DFT results

Q: What does r²SCAN give for TiSn2O6 (P-31m) (at the lattice parameters of ZrSn2O6) (remark: without LO-TO splitting)?
A: The highest optical phonon frequency at Γ is 629 cm^-1.

Q: What does r²SCAN give for Mg2Hg3Se3Te2 (R3m) (+3% biaxial strain in the (0001) plane, other dimensions held)?
A: The total energy per atom referenced to zero strain is 16.62 meV per atom and the average in-plane normal stress (+ tensile, − compressive) is 2.696 GPa.

Task: estimate the TASK result for Rb2ThBr2I4 (C2/m) (remark: doubtful).
Answer: hole conductivity effective mass (directional harmonic mean) 1.434 m_0

Q: What does DFT-LDA give for Na2SnCd2Te4 (C2/m) (remark: doubtful)?
A: The hole conductivity effective mass (directional harmonic mean) is 0.372 m_0.

Task: estimate the MACE-MPA-0 (machine-learned potential) result for KLiTe (P4/nmm).
Answer: formation enthalpy -1.10 eV atom⁻¹

Q: What does GGA-PBEsol give for Rb4TlF5 (I4)?
A: The average volume per atom is 21.9 Å3/atom.

Q: What does HISS give for W3Li2 (I4/mmm)?
A: The DOS within ~0.4 eV of E_F is 0.578 states/eV per atom.

Task: estimate the MS2 result for LiYPdGe (F-43m).
Answer: formation enthalpy -0.75 eV atom⁻¹